## monoclinic hafnium oxide, substitutional beryllium impurity at the hafnium site (Be_Hf), net spin 0 μB at charge 0 and 1 μB at charge -1, in a metastable form at charge -1
DD-r2SCAN results
remark: it has rearranged away from the named sites; the same atoms are lower as another defect; one charge is never the lowest (negative U); the host also self-traps holes; such values missed their lab check
vertical photoionization energy (hole release from charge 0): 6.41 eV

## wurtzite GaN in P63mc, Pb on Ga's site, net spin 1 μB at charge 0 and 0 μB at charge -1
hybrid DFT (HSE06) results
remark: such energies were too low in their lab check
vertical photoionization energy (electron release from charge -1): 0.80 eV
vertical emission energy if radiative (hole capture at charge -1): 2.41 eV

## InGaZnO4 (IGZO) in P2/m, #10, aluminum-vacancy pair (Al_Ga–Va_O), with its cations ordered, on the O site with 2 Ga + 2 Zn neighbours at a mean 1.99 Å, net spin 1 μB at charge +1 and 0 μB at charge 0, in a metastable form at charge +1
hybrid DFT (HSE06) results
remark: one charge is never the lowest (negative U); the pair isn't bound at some charges; such energies were too low in their lab check
vertical photoionization energy (electron release from charge 0): 2.12 eV
vertical emission energy if radiative (hole capture at charge 0): 0.90 eV

## Si (silicon), aluminum-gold pair (Al_Si–Au_Si), net spin 1 μB at charge -1 and 0 μB at charge -2
DD-r2SCAN results
remark: such values missed their lab check
vertical photoionization energy (electron release from charge -2): 0.27 eV
vertical emission energy if radiative (hole capture at charge -2): 0.88 eV
vertical photoionization energy (hole release from charge -1): 1.13 eV